HfZn (P4/nmm)
functional: hybrid DFT (HSE06)
calculated electronic band gap: 0.00 eV

BaAuSn3 (I4mm), under biaxial strain of -3% in the (001) plane
functional: hybrid DFT (HSE06)
calculated electronic band gap: 0.00 eV